{"compound": "ScAlO3 perovskite", "space_group": "Pnma", "system": "C substituting for O (site 1 of 2), 4.17% C", "method": "DD-RSH-CAM", "calculated largest energy gap near the Fermi level [eV]": 3.511, "calculated energy gap between occupied and unoccupied states [eV]": 3.511, "net magnetic moment of the simulation cell (spin only) [Bohr magnetons]": 2, "maximum local spin moment [Bohr magnetons]": 1.083}
{"compound": "W", "space_group": "Pm-3n", "system": "Ir substituting for W (12-fold site), 1 in 32", "method": "r²SCAN", "cell length a [angstrom]": 5.044, "average nearest-neighbor distance at the 12-coordinate dopant site [angstrom]": 2.817, "change in average atomic volume [%]": -0.513}
{"compound": "rhombohedral In₃Se₄", "space_group": "#166", "system": "rhenium substitutional on indium (Re_In) (3-fold site), site fraction 1/12", "method": "v2-sregTM", "average DOS within approximately ±0.4 eV of the Fermi level [states/eV per atom]": 0.252, "electron spin polarization in an energy window around EF [%]": -21.82, "net magnetic moment of the simulation cell (spin only) [Bohr magnetons]": 1.627, "maximum local spin moment [Bohr magnetons]": 1.402}
{"compound": "monoclinic TaGaOCl₄", "space_group": "#5", "system": "atomically thin sheet, 2L", "method": "LDA", "electron affinity (EA) [eV]": 5.33}
{"compound": "hexagonal TaW₂MoP₄", "space_group": "#187", "method": "r²SCAN", "cell length a [angstrom]": 3.253, "lattice parameter c [angstrom]": 12.88}
{"compound": "In3AlN4", "space_group": "Pmm2", "system": "Pb substituting for In (site 2 of 2), 1 in 12", "method": "HSE06", "calculated energy gap between occupied and unoccupied states [eV]": 0.000}
{"compound": "trigonal Ru₃Ir₂Co(101̄0) slab", "space_group": "#164", "system": "4.6 Å thin film", "method": "r2SCAN+rVV10", "average DOS within approximately ±0.2 eV of the Fermi level [states/eV per atom]": 1.226, "electron spin polarization in an energy window around EF [%]": -6.86, "maximum local spin moment [Bohr magnetons]": 2.043}
{"compound": "Sc2Ga2AlN5", "space_group": "C2/m", "method": "r²SCAN", "cell length a [angstrom]": 10.05, "b [angstrom]": 3.033, "lattice parameter c [angstrom]": 7.448}
{"compound": "tetragonal Zr₄GeSi", "space_group": "#124", "method": "WC", "average DOS within approximately ±0.4 eV of the Fermi level [states/eV per atom]": 0.608}
{"compound": "tetragonal CaNi₄Sb₂(001) slab", "space_group": "#136", "system": "9.8 Å thin film", "method": "r²SCAN", "average DOS within approximately ±0.2 eV of the Fermi level [states/eV per atom]": 0.928}
{"compound": "tetragonal Pt₅GaBi", "space_group": "#123", "system": "antimony substitutional on bismuth (Sb_Bi), site fraction 1/4", "method": "HSE06", "average DOS within approximately ±0.4 eV of the Fermi level [states/eV per atom]": 0.199}
{"compound": "orthorhombic Li₂SiS₃", "space_group": "#44", "method": "HSE06", "E_onset (α = 10 μm⁻¹) [eV]": 5.154, "optical reflectivity at a wavelength of 589 nm [%]": 14.06, "refractive index at a wavelength of 589 nm": 2.200, "extinction coefficient k at 589 nm": 0.000, "refractive index at a wavelength of 193 nm": 3.093, "extinction coefficient k at 193 nm": 1.581}
{"compound": "hexagonal PbZnSe₂", "space_group": "#186", "system": "gallium substitutional on lead (Ga_Pb), site fraction 1/8", "method": "rev-vdW-DF2", "remark": "doubtful", "substitution energy E_sub [eV]": 0.61}
{"compound": "Hf2TaNbC4", "space_group": "I4/mmm", "system": "neutral N interstitial, 32-atom cell", "method": "r²SCAN", "average DOS within approximately ±0.4 eV of the Fermi level [states/eV per atom]": 0.262}
{"compound": "monoclinic TiHf₃Se₈", "space_group": "#10", "method": "N12-SX", "calculated band gap [eV]": 0.72}
{"compound": "SnCo3Ge2", "space_group": "P6/mmm", "system": "In substituting for Sn, 1 in 6", "method": "optPBE-vdW", "average DOS within approximately ±0.4 eV of the Fermi level [states/eV per atom]": 0.607}
{"compound": "monoclinic Y₂HfZrN₄", "space_group": "#10", "system": "neutral hafnium-on-zirconium antisite defect (Hf_Zr), periodic cell with 64 atoms", "method": "LDA", "remark": "doubtful", "average DOS within approximately ±0.4 eV of the Fermi level [states/eV per atom]": 0.264}
{"compound": "beta-tellurium monoiodide", "system": "atomically thin sheet, 2L", "method": "revTPSS", "mh* (harmonic average over directions) [m₀]": 1.411}
{"compound": "rhombohedral MgHg₃S₃Se", "space_group": "#160", "system": "neutral magnesium monovacancy (V_Mg), 32-atom supercell, referenced to the pure elements", "method": "r²SCAN", "defect formation energy [eV]": 5.50}
{"compound": "MgZnPb4Sn2Se4S4", "space_group": "Pm", "method": "GGA-PBEsol", "density [g/cm³]": 6.775, "avg. NN distance rNN [angstrom]": 2.703, "cell length a [angstrom]": 7.154, "b [angstrom]": 4.094, "lattice parameter c [angstrom]": 13.67, "∠(a, c) of the conventional cell [deg]": 101.5}
{"compound": "tetragonal Ba₂TeSe", "space_group": "#123", "method": "HSE06", "volume per atom [A^3/atom]": 34.6}
{"compound": "tetragonal Ba₂IrCuO₆", "space_group": "#87", "system": "neutral hydrogen interstitial (Hᵢ), periodic cell with 30 atoms", "method": "r²SCAN", "remark": "not the ground state", "largest host-atom relaxation distance [angstrom]": 0.325}
{"compound": "Zr2FeAl3", "space_group": "R-3m", "system": "Sc substituting for Zr, 1 in 8", "method": "SevenNet-l3i5 (machine-learned potential)", "substitution energy E_sub [eV]": -0.04}
{"compound": "tetragonal NaLi₂CrO₄", "space_group": "#121", "method": "r²SCAN", "maximum local spin moment [Bohr magnetons]": 0.839}